- MgAuGa in Pnma: r²SCAN field gradient Vzz (Mg) 0.88 ×10²¹ V/m², field gradient's asymmetry (Mg) 0.23, quadrupole coupling size (Mg) 4.21 MHz, highest NQR line (Mg) 1.25 MHz, field gradient Vzz (Ga) -4.36 ×10²¹ V/m², field gradient's asymmetry (Ga) 0.67
- Ni4LaP12 in Im-3: r²SCAN reflectance (450 nm) 49 %, reflectance (550 nm) 49 %, reflectance (633 nm) 53 %, reflectance (650 nm) 53 %